Computed values

tetragonal Tm₂CoIn₈ (space group P4/mmm, tetragonal) by GGA-PBEsol -> mean linear thermal expansion coefficient at 300 K (full QHA, PBEsol) 17.6 ×10⁻⁶ K⁻¹, absolute ratio of negative- to positive-Grüneisen mode contributions to thermal expansion at 300 K (PBEsol) 0.00 %
Ta2Te (space group P4/nmm) by PBEsol with the coupling to phonons, with spin-orbit coupling -> electronic heat capacity coefficient γ_el (SOC included) 9.11 mJ/(mol K²)
PrAgAl2 (space group R-3m) by r²SCAN (remark: 4f moments left out) -> total magnetic moment per atom 0.00 Bohr magnetons per atom
tetragonal SrCrF₄ (space group I4/mcm, tetragonal) by HSE -> Λ at κ_cum/κ_L = 0.5 (HSE06 phonon BTE, 300 K) 24.1 nm, relative weight of the four-phonon channel in the scattering of phonons that carry heat, from HSE06-based Boltzmann transport at 300 K 11.7 %
monoclinic CrPSe₃ (space group C2/m, monoclinic) by r²SCAN+rVV10 -> V/N 22.0 Å3/atom
NdAuGa3 (space group I4mm) by GGA-PBEsol -> V/N 19.5 Å3/atom
orthorhombic LiHgBr₃ (space group Pnma, orthorhombic) by r²SCAN+rVV10 -> E_f -0.96 eV atom⁻¹
monoclinic Cd₂Si₂AsP₃ (space group C2, monoclinic) by r²SCAN -> lattice thermal conductivity along the a axis at 300 K from the Boltzmann transport equation with r2SCAN 9.88 W/m·K, component of the lattice thermal conductivity tensor along b at 300 K (DFT-r2SCAN, BTE) 9.28 W/m·K, lattice thermal conductivity along the c axis at 300 K (BTE, r2SCAN) 10.79 W/m·K, r2SCAN BTE mean free path Λ_50 at 50% thermal conductivity accumulation at 300 K 337.0 nm, average lattice thermal conductivity κ_L at 300 K without isotope scattering (Boltzmann transport equation, r2SCAN) 10.07 W/m·K, four-phonon scattering rate of heat-carrying phonons normalized to their total rate at 300 K (Boltzmann equation, r2SCAN functional) 10.2 %
RaAg2GeS4 (space group I222), (101) surface by r²SCAN+rVV10 -> surface energy per unit area 0.60 J m⁻²
Au2InGa2 (space group P63/mmc) by r²SCAN -> theoretical density 10.67 g/cc, energy relative to competing phases -18 meV/atom, atomisation energy per atom 3.23 eV atom⁻¹, DOS at E_F 0.32 per eV per atom
tetragonal Cu₃BS₄ (space group I4̄2m, tetragonal) by Boltzmann equation in r²SCAN+rVV10 -> coherence fraction κ_C/(κ_P + κ_C) at 300 K from r2SCAN BTE calculations 0.98 %, average phonon linewidth-to-frequency ratio at 300 K from the Boltzmann transport equation with r2SCAN 1.24 %
monoclinic GaAl₂N₃ (space group Cm, monoclinic) by perturbation theory (r²SCAN) -> high-frequency dielectric constant used as input to AMSET 4.6
orthorhombic Pd₃Pb₂Te (space group Cmcm, orthorhombic) by r²SCAN -> V/N 21.9 Å3/atom
hexagonal ZrBe₂ (space group P6/mmm, hexagonal) by r²SCAN -> V/N 13.7 Å3/atom
monoclinic TiO(SO₄) (titanyl sulfate) (space group C2/c, monoclinic) by G0W0 from r²SCAN -> calculated minimum direct G0W0 band gap without excitonic effects 4.87 eV
rhombohedral La₄N₃H (space group R3̄m, rhombohedral) by r²SCAN -> E_f -1.29 eV atom⁻¹